{"compound": "Cs3LiF4", "space_group": "Pm-3m", "method": "DFT (PBEsol)", "remark": "doubtful", "hole effective mass (harmonic mean over directions) [m_e]": 1.549}
{"compound": "Zn2SiO4", "space_group": "No. 227", "method": "DFT (PBEsol)", "hole effective mass (harmonic mean over directions) [m_e]": 1.119}
{"compound": "zinc-blende ZnS", "space_group": "No. 216", "system": "under 4.5 GPa", "method": "WC", "hole effective mass (harmonic mean over directions) [m_e]": 0.357, "experiment": "ZnS (zincblende, F-43m) at ambient pressure: hole mass 0.59 m_e (300 K)"}
{"compound": "B1 LiH", "method": "DFT (PBEsol)", "hole effective mass (harmonic mean over directions) [m_e]": 0.380, "G_VRH [GPa]": 44.79, "Hill Young's modulus E_H [GPa]": 95.78, "single-crystal elastic constant C11 [GPa]": 90.34, "single-crystal elastic constant C12 [GPa]": 10.41, "experiment": "shear modulus 35.6 GPa (polycrystal, 298 K, 7Li isotope, ultrasound), Young's modulus 77.6 GPa (polycrystal, 298 K, 7Li isotope, ultrasound), C11 65.31 GPa (single crystal, 298 K, natural Li isotopes, adiabatic), C12 14.76 GPa (single crystal, 298 K, natural Li isotopes, adiabatic)"}
{"compound": "NaAsCO", "space_group": "No. 160", "method": "MS2", "hole effective mass (harmonic mean over directions) [m_e]": 1.526}
{"compound": "GaBP2", "space_group": "No. 160", "system": "+1.5% axial strain in the [11-20] direction", "method": "DFT (PBEsol)", "remark": "doubtful: the gap is so narrow that the bands may be inverted", "hole effective mass (harmonic mean over directions) [m_e]": 0.262}
{"compound": "zinc-blende Si0.5Ge0.5", "space_group": "No. 216", "method": "DFT (PBEsol)", "hole effective mass (harmonic mean over directions) [m_e]": 0.147, "G_VRH [GPa]": 57.33, "Hill Young's modulus E_H [GPa]": 139.2, "single-crystal elastic constant C11 [GPa]": 138.2, "single-crystal elastic constant C12 [GPa]": 52.51}
{"compound": "half-Heusler NiScSb", "system": "under 7.5 GPa", "method": "LDA (VWN)", "hole effective mass (harmonic mean over directions) [m_e]": 0.374}
{"compound": "cubic BaCl2", "space_group": "Fm-3m", "method": "SCAN", "hole effective mass (harmonic mean over directions) [m_e]": 1.241}
{"compound": "Al2MgO4 spinel", "system": "(001) in-plane biaxial strain of -3%", "method": "TPSS", "remark": "doubtful", "hole effective mass (harmonic mean over directions) [m_e]": 1.988}
{"compound": "wurtzite ZnSe", "space_group": "P63mc", "method": "DFT (LDA)", "hole effective mass (harmonic mean over directions) [m_e]": 0.238, "experiment": "ZnSe (zincblende, F-43m): hole mass 0.6 m_e (300 K)"}
{"compound": "B2NP", "space_group": "P3m1", "method": "DFT (PBE)", "hole effective mass (harmonic mean over directions) [m_e]": 0.330}
{"compound": "ordered MgSi0.5Ge0.5O3", "space_group": "No. 146", "method": "DFT (PBEsol)", "hole effective mass (harmonic mean over directions) [m_e]": 2.129, "G_VRH [GPa]": 111.6, "Hill Young's modulus E_H [GPa]": 279.8, "largest normal-mode wavenumber at the simulation cell's Brillouin-zone center [cm^-1]": 729.4, "enthalpy of mixing ΔH_mix from the R-3 end members MgGeO3 and MgSiO3 [meV per atom]": 5.591, "ν_H": 0.253}
{"compound": "Pt4TeS3", "space_group": "I-42m", "method": "DFT (PBEsol)", "remark": "doubtful: the gap is so narrow that the bands may be inverted", "hole effective mass (harmonic mean over directions) [m_e]": 0.578}
{"compound": "MgIn2S4", "space_group": "Fd-3m", "method": "MS2", "hole effective mass (harmonic mean over directions) [m_e]": 0.774}
{"compound": "ordered Sn0.5Ge0.25Si0.25", "space_group": "No. 115", "method": "LAK", "hole effective mass (harmonic mean over directions) [m_e]": 0.084}